compound; symmetry; system; method; remark; result; measured
BeCdHgSe₃(11-20); P3m1; 4.1 Å film; HSE; -; electron affinity χ 3.59 eV; -
WSTe; P6₃mc; -; PET-OMat-S+D3(BJ) (machine-learned potential); -; atomic volume 20.6 Å³/atom; -
tantalum pentoxide(0 1 0); Cmmm; 12.9 Å film; r2SCAN+rVV10; doubtful: it includes the strain energy of another functional's geometry; E_surf 0.93 J m⁻²; -
t-tellurium(10-11); -; 14.8 Å film; HSE06+D3(BJ); -; theoretical bandgap energy 0.00 eV; bulk Te (hexagonal, P3121): band gap = 0.34 eV
rock-salt niobium carbide; Fm-3m; -; AM05; -; density of states within about 0.4 eV of the Fermi energy 0.355 states/eV per atom; -
Ba₂ZrRuO₆; P4/mmm; Ca_Ba defect, 1 in 8; r²SCAN; -; "unit-cell parameter a 4.103 angstrom; c-axis lattice parameter 8.203 angstrom; relative change in volume per atom -0.769 %"; -
W3MoSi8; Cmmm; (010) surface, 3.9 Å film; r²SCAN; -; work function φ 4.52 eV; -
alpha-alumina(0001); -; 8.8 Å film; PBEsol+D3(BJ); -; IP 6.66 eV; -